Computed values

We ran r²SCAN+rVV10 on the band of the Si-O stretch of OH bonded to Hf and Si (one mode per cell) at the reacting site after the step O-HfCl(OH)2* + H2O → O-Hf(OH)3* + HCl (earlier: HfCl4 binds at O-H and loses Cl as HCl, then H2O replaces the grafted group's Cl with OH, releasing HCl (twice)) on α-cristobalite SiO2(101) with 4.9 single silanols per nm² (1.6 nm² cell) (remark: the product may have lower forms) and found that its average bond length for the stretching mode is 1.668 Å and its Cartesian force constant of the bonded pair projected onto the bond axis is 19.9 eV/Å².